amorphous InGaZnO4 (cooled at 270 K/ps), O atom (bonded to 2 In and 1 Ga; to 3 In and 1 Ga without the defect; 2.99 Å from the defect) at an O vacancy holding one H (charge -1; as H on metal; the missing O was bonded to 2 In and 1 Ga; nearest metals In at 1.8 Å, Ga at 2.1 Å, In at 2.4 Å, In at 3.5 Å and Ga at 3.5 Å) | HSE06 on r2SCAN geometries (remark: such values missed their lab check; a learned potential made the glass; it may ionize in a larger cell; metals trap two of the electrons, and in HSE06 such forms are almost never as stable as charge +1) | quadrupole coupling C_Q of ¹⁷O: 4.15 MHz
diamond cubic silicon in Fd-3m, Sn-H pair (Sn_Si–H_i), total spin moment of 1 μB in the 0 charge state and 0 μB in the -1 charge state | HSE06 + one-dimensional multiphonon theory (remark: one charge is never the lowest (negative U); from an extrapolated curve; other routes probably dominate; such values missed their lab check badly, and real capture can be far faster) | direct multiphonon capture cross-section at 450 K (hole capture at charge -1): 1.2e-21 cm² | direct multiphonon capture coefficient at 300 K (hole capture at charge -1): 5.1e-16 cm³/s | activation energy of the capture cross-section near 300 K (hole capture at charge -1): 0.22 eV
aminated monoclinic HfO2(001) surface carrying 3.8 μ-NH2 and 3.8 μ-OH groups per nm², etch step *Hf + *NH2 + HI(g) → *Hf-I + NH3(g) (HI turning NH2 into NH3), in-plane supercell area: 1.06 nm2 | ωB97M-V//r2SCAN+rVV10 (remark: not checked against measurements; the surface is metastable, as it has a lower form) | reaction energy (from the separated reactants to the separated products): -0.20 eV | reaction energy (from the separated reactants to the separated products, at the best site found): -0.41 eV | reaction energy (from the separated reactants to the adsorbed products, before desorption): -1.46 eV
hydroxylated α-cristobalite SiO2(101) with 4.9 single silanols per nm², reaction O-SiH3* + O3 → O-SiH2(OOOH)* (oxidant's insertion; following O-H* + SiH3(NiPr2) → O-SiH3* + HNiPr2; the grafted Si is bonded to one O of the surface), 1.63 nm² simulation cell | HSE06-D3(BJ)//r2SCAN+rVV10 (remark: not checked against measurements) | adsorption energy before reaction (negative if bound): -0.22 eV | reaction energy (from the separated reactants to the product): -3.96 eV